## GaAs, V_As-B_Ga associate, total spin moment of 0 μB in the +3 charge state and 1 μB in the +2 charge state
DD-r2SCAN results
remark: one charge is never the lowest (negative U); such values missed their lab check
photon energy of vertical emission on electron capture at charge +3, if radiative: 0.88 eV
vertical optical ionization energy, hole to the valence band, initial charge state +3: 0.47 eV